Relaxed structures from a DFT study of these cases:
- a Ge dangling bond (backed by three Ge) with added H near the interface of GeO2 on Ge(110)
- a Ge dangling bond (backed by three Ge) near the interface of GeO2 on Ge(110)

They can include metastable forms and reference structures, such as a clean host or a free molecule. Learned potentials proposed many of the starting structures, and made any amorphous part.

A periodic cell (Ge127H5O71, charge -1), relaxed in r2SCAN:
203
Lattice="11.3532 0 0 0 12.0419 0 -0.2367 0.3268 27.2834" pbc="T T T"
Ge 2.769 2.114 0.695
Ge 8.464 6.127 0.732
Ge 1.334 0.136 0.849
Ge 2.617 6.174 0.756
Ge 2.654 10.078 0.799
Ge 8.393 10.125 0.784
Ge 7.076 0.128 0.906
Ge 8.647 1.957 0.938
Ge 7.245 3.986 0.871
Ge 1.316 4.082 0.885
Ge 1.181 8.14 1.032
Ge 7.055 8.114 1.023
Ge 4.248 2.126 2.704
Ge 4.231 6.106 2.692
Ge 5.58 0.074 2.824
Ge 5.714 4.104 2.813
Ge 9.865 6.107 2.816
Ge 4.166 10.101 2.802
Ge 9.81 10.147 2.822
Ge -0.012 0.049 2.907
Ge 9.988 2.088 2.941
Ge -0.02 4.126 2.935
Ge 5.629 8.115 2.975
Ge 11.217 8.145 3.035
Ge 7.01 0.091 4.833
Ge 2.821 2.108 4.755
Ge 2.844 6.104 4.761
Ge 1.433 0.069 4.869
Ge 8.457 2.09 4.857
Ge 1.415 4.119 4.893
Ge 7.036 4.103 4.879
Ge 8.456 6.105 4.853
Ge 1.392 8.096 4.924
Ge 2.813 10.099 4.853
Ge 8.442 10.146 4.852
Ge 7.044 8.12 4.964
Ge 4.209 2.105 6.807
Ge 9.915 2.078 6.835
Ge 4.21 6.12 6.816
Ge 9.905 10.139 6.829
Ge -0.01 0.089 6.851
Ge 5.626 0.099 6.851
Ge -0.042 4.103 6.875
Ge 5.633 4.109 6.884
Ge 9.886 6.106 6.874
Ge -0.052 8.116 6.898
Ge 4.231 10.114 6.859
Ge 5.646 8.114 6.969
Ge 2.775 2.102 8.82
Ge 8.524 2.079 8.84
Ge 2.724 6.112 8.786
Ge 8.509 10.121 8.847
Ge 7.088 12.128 8.823
Ge 1.341 4.105 8.899
Ge 7.1 4.059 8.866
Ge 8.484 6.101 8.911
Ge 1.336 8.112 8.908
Ge 2.787 10.106 8.852
Ge 1.372 12.123 8.881
H 5.518 6.158 9.022
Ge 7.089 8.127 8.966
Ge 4.58 6.111 10.364
Ge 4.198 2.075 10.822
Ge 4.233 10.118 10.835
Ge 5.629 12.125 10.788
Ge 9.921 2.124 10.862
Ge 5.676 4.01 10.852
Ge -0.029 4.128 10.943
Ge 9.905 10.1 10.864
Ge -0.05 12.124 10.897
Ge 9.869 6.118 10.961
Ge -0.017 8.114 10.955
Ge 5.692 8.181 11.009
Ge 2.955 6.075 12.719
Ge 7.152 12.129 12.695
Ge 2.765 2.081 12.811
Ge 8.461 2.127 12.822
Ge 1.405 4.141 12.945
Ge 6.938 4.089 12.926
Ge 1.511 8.059 12.899
Ge 2.886 10.125 12.855
Ge 8.493 10.082 12.864
Ge 1.42 12.08 12.857
Ge 8.367 6.105 12.972
Ge 6.99 8.152 13.123
Ge 5.852 0.252 14.697
Ge 9.862 1.94 14.818
Ge 4.196 2.039 14.791
Ge -0.024 8.051 14.803
Ge 9.904 10.026 14.844
Ge 4.363 10.355 14.836
Ge -0.056 12.003 14.805
Ge 11.193 4.004 14.863
Ge 5.422 4.169 14.909
Ge 9.895 6.074 14.909
Ge 4.053 6.237 14.939
Ge 5.485 8.219 15.204
O 7.018 0.335 16.093
O 3.087 1.623 16.139
O 6.741 3.975 16.107
H 9.004 10.015 16.082
O 3.135 10.68 16.077
O 0.837 4.087 16.351
O 3.063 6.223 16.438
O 0.784 8.099 16.398
O 0.772 11.94 16.385
O 9.078 6.355 16.49
Ge 8.454 1.219 16.671
Ge 2.47 12.143 16.746
O 6.107 8.161 16.893
H 6.316 11.439 17.221
Ge 2.02 7.306 17.311
O 5.611 10.918 17.666
O 11.145 1.926 17.765
Ge 6.91 3.698 17.816
O 9.22 12.061 17.757
O 8 2.358 17.938
Ge 0.252 3.587 17.916
Ge 9.147 5.816 18.146
O 2.86 8.609 18.107
Ge 6.082 9.344 18.208
O 10.268 4.538 18.484
O 7.571 5.137 18.548
O 2.738 12.252 18.462
O 5.424 3.196 18.595
O 1.292 6.348 18.584
Ge 10.42 0.724 18.818
O 7.708 9.296 18.867
O 1.558 3.603 19.063
O 9.48 7.125 19.27
O 0.138 11.522 19.413
O 3.836 5.303 19.48
Ge 2.092 5.168 19.601
O 5.071 9.063 19.609
Ge 3.355 8.896 19.754
Ge 1.825 11.715 19.843
Ge 4.796 3.952 20.035
Ge 8.256 8.121 20.026
O 9.889 1.665 20.18
O 6.912 7.094 20.452
O 2.461 10.217 20.456
O 3.134 7.624 20.919
O 3.669 3.072 21.015
O 6.17 4.347 21.03
O 1.934 0.846 21.13
O 1.51 5.395 21.228
O 7.524 0.698 21.318
O 8.771 8.95 21.489
O 4.672 0.489 21.645
Ge 8.997 1.573 21.651
Ge 6.678 5.883 21.655
Ge 3.333 1.587 21.85
Ge 1.962 6.901 21.973
O 8.661 3.203 22.104
O 0.525 7.873 22.173
O 6.272 10.379 22.21
Ge 6.229 12.131 22.316
O 5.326 6.485 22.6
O 8.078 5.726 22.705
Ge 7.705 9.527 22.77
O 10.016 0.968 22.93
O -0.011 10.516 22.982
O 2.867 1.884 23.509
Ge 8.617 4.246 23.483
O 2.669 6.472 23.514
Ge 0.221 8.897 23.547
O 8.53 10.749 23.68
Ge 10.098 11.488 23.741
O 7.205 8.263 23.845
O 6.388 0.766 23.925
Ge 5.727 7.357 24.045
O 10.195 4.511 24.183
O 4.56 3.894 24.35
O 10.122 8.375 24.412
O 4.427 8.422 24.564
O 7.438 3.745 24.68
O 1.556 8.749 24.699
Ge 3.058 3.086 24.765
O 1.752 4.262 24.824
Ge 2.03 7.063 25.014
H 3.983 12.283 24.978
O 0.198 2.138 25.163
Ge 0.07 3.893 25.262
Ge 5.937 4.458 25.257
O 6.099 6.194 25.283
Ge 5.451 12.2 25.296
O 10.503 11.628 25.423
O 0.435 6.384 25.471
O 5.983 10.534 25.579
Ge 10.431 7.456 25.876
Ge 4.754 9.367 26.015
O 3.234 2.297 26.323
Ge 10.86 1.038 26.357
O 9.062 6.539 26.413
O 3.079 6.761 26.372
O 3.37 10.278 26.565
O 5.927 1.002 26.743
O 9.328 1.829 26.75
H 9.028 10.415 26.82
O 5.719 4.061 26.932
O 11.101 4.237 26.961
O 10.925 8.548 27.148
O 5.407 8.295 27.202

A periodic cell (Ge127H5O71, charge -1), relaxed in r2SCAN:
203
Lattice="11.3532 0 0 0 12.0419 0 -0.2367 0.3268 27.2834" pbc="T T T"
Ge 2.782 2.111 0.689
Ge 8.469 6.132 0.735
Ge 2.627 6.176 0.766
Ge 2.667 10.074 0.805
Ge 8.396 10.111 0.795
Ge 1.349 0.134 0.852
Ge 7.083 0.119 0.909
Ge 8.644 1.957 0.936
Ge 7.246 3.989 0.873
Ge 1.333 4.079 0.883
Ge 1.189 8.14 1.037
Ge 7.047 8.108 1.054
Ge 4.258 2.122 2.703
Ge 4.255 6.126 2.703
Ge 5.587 0.069 2.826
Ge 5.715 4.105 2.816
Ge 9.865 6.099 2.816
Ge 4.189 10.083 2.797
Ge 9.81 10.143 2.832
Ge -0.014 0.046 2.897
Ge 9.996 2.086 2.93
Ge -0.017 4.124 2.921
Ge 11.218 8.138 3.035
Ge 5.675 8.115 3.05
Ge 2.818 2.101 4.748
Ge 7.042 0.077 4.82
Ge 8.464 2.091 4.842
Ge 2.829 6.09 4.756
Ge 8.423 6.173 4.831
Ge 2.804 10.113 4.827
Ge 8.407 10.078 4.837
Ge 1.411 0.075 4.869
Ge 1.406 4.105 4.882
Ge 7.076 4.118 4.854
Ge 1.395 8.099 4.928
Ge 6.927 8.116 5.178
Ge 5.636 0.111 6.818
Ge 4.206 2.097 6.799
Ge 9.894 2.094 6.839
Ge 5.646 4.083 6.838
Ge 4.192 6.036 6.803
Ge 9.888 6.099 6.83
Ge 9.889 10.124 6.807
Ge 4.186 10.188 6.839
Ge -0.042 0.09 6.857
Ge -0.038 4.104 6.874
Ge -0.05 8.107 6.902
Ge 5.311 8.107 7.41
H 4.313 8.083 8.716
Ge 2.762 2.104 8.809
Ge 8.482 2.1 8.846
Ge 2.794 6.103 8.838
Ge 2.762 10.147 8.844
Ge 8.511 10.123 8.845
Ge 7.072 12.126 8.811
Ge 1.356 4.121 8.894
Ge 7.065 4.107 8.852
Ge 8.522 6.096 8.89
Ge 1.375 8.108 8.887
Ge 1.343 12.141 8.883
Ge 7.139 8.103 9.019
Ge 4.214 2.094 10.788
Ge 5.623 4.103 10.834
Ge 4.245 10.099 10.804
Ge 5.628 12.123 10.783
Ge 9.892 2.13 10.86
Ge -0.042 4.12 10.911
Ge 4.215 6.104 10.861
Ge -0.021 8.113 10.907
Ge 9.906 10.106 10.857
Ge -0.069 12.142 10.892
Ge 9.87 6.114 10.964
Ge 5.663 8.101 11.012
Ge 7.151 12.128 12.687
Ge 2.796 2.073 12.79
Ge 8.448 2.134 12.82
Ge 2.916 10.149 12.836
Ge 1.421 12.09 12.838
Ge 1.371 4.077 12.92
Ge 6.94 4.103 12.893
Ge 2.813 6.096 12.888
Ge 1.465 8.139 12.879
Ge 8.491 10.078 12.854
Ge 8.377 6.112 12.98
Ge 6.986 8.147 13.117
Ge 5.862 0.25 14.696
Ge 9.863 1.946 14.804
Ge 4.198 2.029 14.787
Ge -0.024 8.071 14.818
Ge 9.901 10.04 14.835
Ge 4.358 10.363 14.846
Ge -0.048 12.011 14.791
Ge 11.199 4.008 14.875
Ge 5.447 4.14 14.89
Ge 9.908 6.083 14.912
Ge 4.148 6.241 14.967
Ge 5.53 8.256 15.215
O 7.03 0.346 16.087
O 3.081 1.628 16.13
O 6.763 3.965 16.091
H 9.014 10.029 16.081
O 3.135 10.682 16.09
O 3.007 6.204 16.343
O 0.846 4.075 16.357
O 0.807 8.134 16.401
O 0.77 11.945 16.375
O 9.091 6.365 16.49
Ge 8.467 1.229 16.668
Ge 2.464 12.15 16.745
O 6.128 8.171 16.909
H 6.334 11.447 17.224
Ge 2.035 7.298 17.29
O 5.627 10.925 17.664
O 9.223 12.064 17.75
O 11.142 1.924 17.767
Ge 6.92 3.702 17.807
O 8.014 2.366 17.936
Ge 0.251 3.584 17.923
Ge 9.15 5.825 18.146
O 2.95 8.551 18.079
Ge 6.101 9.358 18.224
O 2.733 0.223 18.459
O 10.263 4.538 18.475
O 7.569 5.15 18.529
O 5.43 3.203 18.577
O 1.303 6.338 18.554
Ge 10.417 0.722 18.821
O 7.727 9.307 18.881
O 1.552 3.604 19.073
O 9.488 7.129 19.27
O 0.138 11.519 19.405
O 3.837 5.296 19.459
Ge 2.095 5.171 19.599
O 5.088 9.09 19.625
Ge 3.375 8.881 19.742
Ge 1.824 11.709 19.837
Ge 4.8 3.949 20.023
Ge 8.267 8.123 20.038
O 9.888 1.662 20.183
O 6.923 7.09 20.445
O 2.441 10.19 20.413
O 3.143 7.611 20.904
O 3.673 3.057 20.991
O 6.171 4.352 21.018
O 1.945 0.826 21.133
O 1.51 5.407 21.221
O 7.529 0.69 21.319
O 8.782 8.945 21.501
O 4.681 0.479 21.635
Ge 8.999 1.568 21.658
Ge 6.682 5.883 21.655
Ge 3.344 1.578 21.845
Ge 1.971 6.907 21.975
O 8.659 3.199 22.101
O 0.54 7.888 22.167
O 6.282 10.37 22.212
Ge 6.235 12.122 22.319
O 5.333 6.492 22.596
O 8.084 5.72 22.698
Ge 7.715 9.524 22.782
O 10.024 0.968 22.932
O -0.005 10.519 22.987
O 2.879 1.883 23.498
Ge 8.623 4.242 23.483
O 2.677 6.476 23.512
Ge 0.23 8.9 23.551
O 8.536 10.754 23.682
O 7.216 8.255 23.849
Ge 10.105 11.491 23.751
O 6.385 0.761 23.925
Ge 5.734 7.355 24.05
O 10.203 4.503 24.176
O 4.567 3.894 24.341
O 10.13 8.376 24.41
O 4.436 8.417 24.57
O 7.442 3.739 24.676
O 1.569 8.749 24.696
Ge 3.066 3.084 24.76
O 1.759 4.258 24.808
Ge 2.038 7.063 25.018
H 3.985 12.274 24.979
O 0.206 2.134 25.165
Ge 0.079 3.889 25.26
Ge 5.942 4.452 25.258
O 6.108 6.187 25.28
Ge 5.452 12.191 25.3
O 10.507 11.63 25.431
O 0.439 6.384 25.458
O 5.989 10.525 25.576
Ge 10.437 7.454 25.877
Ge 4.761 9.36 26.025
O 3.246 2.293 26.313
Ge 10.868 1.04 26.366
O 9.064 6.542 26.41
O 3.084 6.757 26.375
O 3.376 10.274 26.563
O 5.93 0.994 26.745
O 9.337 1.837 26.751
H 9.018 10.4 26.821
O 5.721 4.056 26.931
O 11.117 4.241 26.956
O 10.941 8.548 27.141
O 5.409 8.29 27.216

A periodic cell (Ge127H5O71, charge -1), relaxed in r2SCAN:
203
Lattice="11.3532 0 0 0 12.0419 0 -0.2367 0.3268 27.2834" pbc="T T T"
Ge 2.756 2.116 0.693
Ge 8.466 6.123 0.732
Ge 2.628 6.166 0.738
Ge 2.645 10.065 0.794
Ge 8.399 10.125 0.78
Ge 1.336 0.129 0.853
Ge 7.072 0.124 0.904
Ge 8.649 1.949 0.94
Ge 7.251 3.977 0.867
Ge 1.307 4.084 0.882
Ge 1.178 8.126 1.027
Ge 7.062 8.115 1.021
Ge 4.24 6.098 2.645
Ge 4.233 2.125 2.7
Ge 5.545 0.067 2.798
Ge 5.71 4.097 2.796
Ge 9.867 6.104 2.815
Ge 4.145 10.089 2.801
Ge 9.813 10.143 2.819
Ge -0.011 0.044 2.907
Ge 9.992 2.081 2.941
Ge -0.019 4.123 2.939
Ge 5.622 8.109 2.965
Ge 11.224 8.14 3.039
Ge 2.882 6.098 4.731
Ge 6.964 0.082 4.799
Ge 2.8 2.107 4.753
Ge 8.431 2.057 4.833
Ge 8.401 10.157 4.819
Ge 1.41 0.066 4.888
Ge 1.412 4.13 4.909
Ge 7.044 4.087 4.855
Ge 8.456 6.095 4.855
Ge 1.384 8.073 4.947
Ge 2.788 10.087 4.854
Ge 7.043 8.111 4.953
Ge 5.606 0.089 6.838
Ge 4.195 2.098 6.805
Ge 9.848 2.078 6.822
Ge 4.267 6.101 6.792
Ge 9.836 10.146 6.803
Ge 11.283 0.089 6.857
Ge -0.06 4.061 6.889
Ge 5.647 4.088 6.861
Ge 9.914 6.103 6.861
Ge 11.27 8.162 6.912
Ge 4.217 10.101 6.857
Ge 5.65 8.107 6.964
Ge 2.064 6.101 7.798
Ge 2.77 2.081 8.825
Ge 7.054 12.13 8.826
Ge 8.479 2.087 8.851
Ge 1.363 4.072 8.904
Ge 7.07 4.098 8.87
Ge 8.496 6.105 8.892
Ge 1.351 8.128 8.905
Ge 2.779 10.111 8.854
Ge 8.469 10.123 8.854
Ge 1.363 12.116 8.858
Ge 7.071 8.101 8.976
H 3.384 6.185 9.827
Ge 4.216 2.091 10.811
Ge 4.244 10.102 10.82
Ge 5.627 12.125 10.803
Ge 9.914 2.125 10.854
Ge -0.035 4.129 10.917
Ge 5.648 4.084 10.864
Ge -0.021 8.116 10.926
Ge 9.899 10.102 10.856
Ge -0.051 12.126 10.874
Ge 9.866 6.121 10.959
Ge 5.682 8.126 11.028
Ge 4.31 6.108 11.053
Ge 7.161 12.131 12.701
Ge 2.793 2.07 12.807
Ge 8.477 2.122 12.826
Ge 2.911 10.145 12.846
Ge 1.418 12.085 12.842
Ge 1.372 4.078 12.933
Ge 6.967 4.083 12.909
Ge 1.465 8.136 12.899
Ge 8.514 10.094 12.869
Ge 2.812 6.097 12.982
Ge 8.382 6.11 12.979
Ge 7.018 8.167 13.114
Ge 5.869 0.261 14.704
Ge 9.876 1.939 14.818
Ge 4.199 2.034 14.803
Ge -0.025 8.063 14.828
Ge 4.366 10.373 14.842
Ge -0.036 12.007 14.809
Ge 11.199 4.009 14.882
Ge 5.465 4.136 14.904
Ge 9.905 6.081 14.916
Ge 9.913 10.04 14.855
Ge 4.159 6.235 15.029
Ge 5.531 8.264 15.207
O 7.033 0.345 16.099
O 6.778 3.94 16.105
H 9.014 10.027 16.092
O 3.151 10.684 16.095
O 3.093 1.63 16.152
O 0.851 4.085 16.363
O 0.82 8.105 16.402
O 0.787 11.941 16.39
O 3.082 6.21 16.452
O 9.085 6.357 16.494
Ge 8.472 1.225 16.679
Ge 2.481 12.147 16.761
O 6.145 8.201 16.896
H 6.328 11.464 17.242
Ge 2.042 7.304 17.324
O 5.629 10.947 17.7
O 11.151 1.924 17.769
Ge 6.927 3.69 17.824
O 9.236 12.058 17.754
Ge 0.259 3.584 17.926
O 8.02 2.353 17.956
O 2.896 8.602 18.108
Ge 9.153 5.821 18.152
Ge 6.106 9.371 18.228
O 10.269 4.535 18.479
O 7.574 5.142 18.539
O 2.75 12.256 18.475
O 5.433 3.198 18.589
O 1.301 6.342 18.582
Ge 10.43 0.718 18.823
O 7.73 9.312 18.886
O 1.562 3.6 19.073
O 9.49 7.129 19.271
O 0.152 11.514 19.408
O 3.842 5.297 19.474
Ge 2.1 5.165 19.609
O 5.09 9.07 19.62
Ge 3.374 8.896 19.761
Ge 1.833 11.713 19.853
Ge 4.804 3.948 20.034
Ge 8.269 8.124 20.039
O 9.902 1.654 20.187
O 6.925 7.09 20.441
O 2.469 10.212 20.457
O 3.136 7.613 20.906
O 3.675 3.065 21.006
O 6.177 4.351 21.024
O 1.937 0.844 21.137
O 1.509 5.398 21.228
O 7.526 0.698 21.31
O 8.782 8.944 21.505
O 4.674 0.483 21.635
Ge 8.998 1.572 21.652
Ge 6.683 5.887 21.654
Ge 3.34 1.584 21.854
Ge 1.96 6.906 21.97
O 8.663 3.207 22.088
O 0.527 7.883 22.159
O 6.281 10.375 22.201
Ge 6.232 12.127 22.309
O 5.33 6.495 22.591
O 8.085 5.727 22.697
Ge 7.71 9.526 22.781
O 10.01 0.975 22.939
O -0.021 10.518 22.971
O 2.873 1.882 23.508
Ge 8.62 4.243 23.475
O 2.671 6.478 23.505
Ge 0.214 8.9 23.539
O 8.527 10.757 23.683
Ge 10.098 11.493 23.746
O 7.207 8.26 23.848
O 6.384 0.769 23.914
Ge 5.725 7.357 24.046
O 10.198 4.501 24.171
O 4.559 3.893 24.343
O 10.116 8.376 24.403
O 4.429 8.426 24.557
O 7.436 3.739 24.663
O 1.553 8.752 24.685
Ge 3.058 3.087 24.767
O 1.75 4.26 24.812
Ge 2.023 7.066 25.004
H 3.984 12.289 24.98
O 0.202 2.134 25.17
Ge 0.07 3.889 25.26
Ge 5.939 4.452 25.251
O 6.1 6.187 25.275
Ge 5.454 12.204 25.291
O 0.428 6.385 25.448
O 10.513 11.625 25.423
O 5.983 10.536 25.566
Ge 10.424 7.451 25.868
Ge 4.757 9.369 26.011
O 3.236 2.302 26.324
Ge 10.863 1.034 26.364
O 9.054 6.536 26.404
O 3.078 6.759 26.351
O 3.374 10.276 26.564
O 5.945 1.008 26.729
O 9.327 1.821 26.75
H 9.03 10.42 26.813
O 5.726 4.051 26.925
O 11.094 4.247 26.953
O 10.923 8.538 27.14
O 5.423 8.293 27.187

A periodic cell (Ge127H5O71, net moment 1 μB), relaxed in r2SCAN:
203
Lattice="11.3532 0 0 0 12.0419 0 -0.2367 0.3268 27.2834" pbc="T T T"
Ge 2.795 2.118 0.677
Ge 8.483 6.128 0.722
Ge 2.649 6.17 0.713
Ge 1.373 0.137 0.824
Ge 2.674 10.075 0.786
Ge 8.422 10.127 0.769
Ge 7.101 0.127 0.898
Ge 8.675 1.954 0.93
Ge 7.27 3.981 0.853
Ge 1.34 4.085 0.867
Ge 1.209 8.132 1.023
Ge 7.079 8.12 1.01
Ge 4.268 6.105 2.624
Ge 4.268 2.119 2.693
Ge 5.605 0.07 2.818
Ge 5.738 4.094 2.793
Ge 9.895 6.107 2.801
Ge 4.182 10.102 2.794
Ge 9.855 10.159 2.798
Ge 0.038 0.047 2.878
Ge 10.037 2.074 2.921
Ge 0.008 4.127 2.923
Ge 5.65 8.12 2.963
Ge 11.244 8.145 3.027
Ge 2.832 2.097 4.743
Ge 2.858 6.102 4.657
Ge 7.033 0.091 4.83
Ge 8.509 2.067 4.83
Ge 7.103 4.072 4.828
Ge 8.479 6.103 4.832
Ge 2.826 10.102 4.847
Ge 8.494 10.164 4.824
Ge 1.429 0.066 4.878
Ge 1.439 4.112 4.892
Ge 1.415 8.097 4.926
Ge 7.107 8.145 4.92
Ge 4.497 6.117 6.445
Ge 5.625 0.093 6.841
Ge 4.203 2.103 6.8
Ge 5.706 4.054 6.811
Ge 9.903 10.116 6.843
Ge -0.03 0.086 6.867
Ge 9.906 2.094 6.853
Ge -0.026 4.113 6.88
Ge 9.889 6.102 6.863
Ge -0.034 8.095 6.907
Ge 5.716 8.153 6.91
Ge 4.225 10.104 6.86
H 3.471 6.096 7.816
Ge 2.769 2.099 8.824
Ge 7.064 12.126 8.823
Ge 8.479 2.096 8.858
Ge 7.055 4.105 8.868
Ge 8.491 6.099 8.908
Ge 2.776 10.103 8.859
Ge 8.471 10.105 8.863
Ge 1.361 12.121 8.883
Ge 1.287 4.064 8.954
Ge 1.285 8.146 8.965
Ge 7.056 8.084 8.97
Ge 2.559 6.106 9.212
Ge 4.195 2.082 10.814
Ge 4.223 10.102 10.831
Ge 5.619 12.119 10.796
Ge 9.859 2.095 10.89
Ge 5.6 4.091 10.851
Ge 9.846 10.114 10.896
Ge -0.074 12.115 10.896
Ge 11.249 4.093 10.957
Ge 4.191 6.089 11.004
Ge 9.834 6.113 10.985
Ge -0.086 8.135 10.973
Ge 5.617 8.098 10.997
Ge 7.103 12.125 12.729
Ge 2.769 2.057 12.812
Ge 8.418 2.111 12.849
Ge 1.341 4.059 12.944
Ge 6.914 4.088 12.913
Ge 1.44 8.139 12.914
Ge 2.899 10.139 12.866
Ge 8.442 10.085 12.89
Ge 1.394 12.071 12.863
Ge 2.77 6.085 12.993
Ge 8.339 6.104 12.994
Ge 6.951 8.142 13.107
Ge 5.827 0.253 14.74
Ge 9.835 1.935 14.831
Ge 4.158 2.025 14.82
Ge -0.058 8.064 14.841
Ge -0.085 11.997 14.816
Ge 11.167 3.997 14.892
Ge 5.427 4.126 14.921
Ge 9.879 6.074 14.918
Ge 9.861 10.029 14.866
Ge 4.341 10.359 14.881
Ge 4.117 6.22 15.048
Ge 5.491 8.238 15.227
O 7.003 0.354 16.119
O 3.014 1.621 16.134
O 6.756 3.931 16.099
H 8.978 10.016 16.115
O 3.078 10.675 16.079
O 0.819 4.088 16.365
O 0.782 8.105 16.413
O 0.727 11.92 16.401
O 3.026 6.197 16.456
O 9.066 6.358 16.492
Ge 8.445 1.226 16.701
Ge 2.422 12.137 16.764
O 6.125 8.145 16.904
H 6.302 11.43 17.241
Ge 2.005 7.302 17.338
O 5.583 10.879 17.622
O 11.131 1.921 17.763
Ge 6.908 3.699 17.825
O 9.211 12.059 17.769
Ge 0.233 3.581 17.933
O 8.002 2.365 17.968
O 2.882 8.596 18.103
Ge 9.136 5.825 18.153
Ge 6.086 9.333 18.222
O 10.239 4.531 18.479
O 7.55 5.157 18.53
O 2.724 12.25 18.47
O 5.41 3.208 18.579
O 1.269 6.342 18.596
Ge 10.418 0.717 18.828
O 7.712 9.311 18.872
O 1.541 3.597 19.073
O 9.484 7.139 19.26
O 0.137 11.513 19.415
O 3.82 5.3 19.467
Ge 2.079 5.161 19.613
O 5.074 9.062 19.62
Ge 3.358 8.892 19.758
Ge 1.82 11.711 19.86
Ge 4.789 3.958 20.029
Ge 8.266 8.135 20.032
O 9.903 1.666 20.187
O 6.926 7.099 20.441
O 2.459 10.209 20.457
O 3.122 7.605 20.898
O 3.662 3.074 21.004
O 6.171 4.356 21.01
O 1.937 0.842 21.142
O 1.494 5.389 21.235
O 7.532 0.706 21.315
O 8.783 8.965 21.489
O 4.682 0.497 21.629
Ge 6.686 5.887 21.646
Ge 9.003 1.582 21.655
Ge 3.342 1.589 21.849
Ge 1.95 6.901 21.966
O 8.669 3.217 22.09
O 0.52 7.88 22.164
O 6.281 10.387 22.207
Ge 6.236 12.139 22.312
O 5.336 6.494 22.589
O 8.086 5.732 22.694
Ge 7.714 9.539 22.773
O 10.017 0.986 22.941
O -0.012 10.527 22.962
O 2.886 1.887 23.508
Ge 8.634 4.256 23.473
O 2.677 6.481 23.496
Ge 0.225 8.911 23.535
O 8.536 10.762 23.683
Ge 10.106 11.499 23.737
O 7.221 8.268 23.84
O 6.388 0.778 23.92
Ge 5.742 7.362 24.035
O 10.214 4.517 24.172
O 4.579 3.907 24.333
O 10.132 8.392 24.414
O 4.446 8.432 24.551
O 7.46 3.752 24.674
O 1.566 8.764 24.68
Ge 3.079 3.099 24.754
O 1.77 4.27 24.818
Ge 2.041 7.08 24.992
H 3.993 12.283 24.989
O 0.222 2.141 25.155
Ge 5.956 4.465 25.243
Ge 0.087 3.896 25.25
O 6.116 6.2 25.274
Ge 5.464 12.205 25.295
O 10.527 11.627 25.416
O 0.452 6.397 25.464
O 6.005 10.541 25.579
Ge 10.448 7.465 25.871
Ge 4.777 9.369 26.003
Ge 10.885 1.039 26.344
O 3.27 2.315 26.313
O 3.102 6.773 26.337
O 9.082 6.542 26.408
O 3.393 10.274 26.558
O 5.945 1.005 26.744
O 9.352 1.824 26.745
H 9.055 10.419 26.804
O 5.742 4.062 26.92
O -0.233 4.239 26.952
O 5.43 8.298 27.194
O 10.941 8.546 27.155
